First-principles data

| crystal | space group | case | functional | lowest ω_opt(Γ) (< 0 if imaginary) [1/cm] |
|---|---|---|---|---|
| AlBN2 | Pmma | under 4.5 GPa pressure | rev-vdW-DF2 | -166.4 |
| B32 ZnLi | - | - | PBEsol+D3(BJ) | 167.3 |
| NiAgCu2 | P4/mmm | - | EAM (force field) | 116.0 |
| NbSrO3 | Pm-3m | under 20 GPa pressure | DFT (PBEsol) | 131.5 |